Computed values

Formula & Space group & Case & Theory & Remark & avg. phonon-defect relaxation rate 1/τ_def (f = 2 THz) [ns⁻¹] & avg. phonon-defect relaxation rate 1/τ_def (f = 3 THz) [ns⁻¹] & avg. phonon-defect relaxation rate 1/τ_def (f = 4 THz) [ns⁻¹] & avg. phonon-defect relaxation rate 1/τ_def (f = 6 THz) [ns⁻¹] & avg. phonon-defect relaxation rate 1/τ_def (f = 8 THz) [ns⁻¹] & avg. phonon-defect relaxation rate 1/τ_def (f = 12 THz) [ns⁻¹] \\
\hline
4H-SiC & P63mc & Y on C's site, 4H polytype, quasi-cubic (k) C site, charge +3, Y relaxed off the site, like an interstitial beside a vacancy, no free-carrier scattering, 1e20 defects/cm³ & PBEsol (partly with r2SCAN force constants) + T-matrix and Boltzmann transport & the same calculation in r2SCAN missed its lab check on dopants that give free carriers; the defect's scattering is probably a little low; from a small supercell, whose images affect the defect strongly; sensitive to a small gap between the defect's levels & 2.2 & 82 & 150 & 170 & 240 & 240 \\